rev-vdW-DF2 gives a nanosheet of In₂GaSeS₃ in P3m1 (2 layers) (remark: doubtful) an electron work function of 4.23 eV.